formula; space group; system; method; remark; result
B1 cadmium selenide; -; Cr_Cd, on 1 of 27 sublattice sites; DFT-r2SCAN; -; "cell length a 5.675 angstrom; mean dopant-site bond length (CN = 6) 2.636 angstrom; change in average atomic volume -0.561 %"
Na₅GaGe₂; P2₁/m, monoclinic; neutral V_Ge (7-fold site), 32-atom supercell, referenced to the pure elements; DFT-r2SCAN; doubtful: a label or description may not fit the structure that was computed; E_form 1.70 eV
Sr2AsCl; R-3m; (11-20) surface, 6.7 Å film; DFT-r2SCAN; -; E_surf 0.78 J/m^2
AgGa₃Al; P6₃mc, hexagonal; -; DFT-PBEsol; -; volume 16.8 Å^3/atom
L12 trinickel aluminide(311); -; d_slab = 4.2 Å; HSEsol; -; "density of states N(E) averaged over approximately EF ± 0.2 eV 0.339 states/eV per atom; spin polarisation in the vicinity of the Fermi level -21.95 %; largest atomic spin magnetic moment 0.923 μB"
NiSnSb; Pmn2₁, orthorhombic; Pd_Ni, on 1 of 8 sublattice sites; AM05; -; density of states N(E) averaged over approximately EF ± 0.4 eV 0.384 states/eV per atom
CoAlGe(100); P4/nmm, tetragonal; d_slab = 5.8 Å; DFT-r2SCAN; -; net magnetization 0.11 Bohr magnetons per atom
Mn₃Co₃Si₂(112̄0); R3m, rhombohedral; d_slab = 9.8 Å; DFT-PBEsol; doubtful: the cells may be in different spin or electronic states, so their differences needn't come from the stated change; net magnetization 0.81 Bohr magnetons per atom
HfNH(110); F4̄3m, cubic; d_slab = 7.0 Å; TASK; -; EA 1.38 eV
TiAu4; I4/m; (101) surface, 6.7 Å film; DFT-HSE06; -; theoretical bandgap energy 0.00 eV
Mg₅Sn₂; C2/c, monoclinic; neutral Mg_Sn, Mg-rich environment, 28 atoms per supercell; DFT-HSE06; doubtful: it includes the strain energy of another functional's geometry; E_form 0.25 eV
LaPb(001); I4₁/amd, tetragonal; d_slab = 11.0 Å; DFT-PBEsol; -; vacuum work function 2.98 eV